Calculated properties

## scandium(III) chloride (No. 148)
DFT-HSE06 results
computed Eg: 5.2 eV

## AsBeLi (No. 129)
r2SCAN with spin-orbit coupling results
r2SCAN+SOC band gap: 1.32 eV